First-principles data

| Crystal | Functional | Remark | ΔE relative to P21/m [meV/atom] |
|---|---|---|---|
| orthorhombic molybdenum trioxide | r²SCAN+rVV10 | doubtful: it includes the strain energy of another functional's geometry | -0.05 |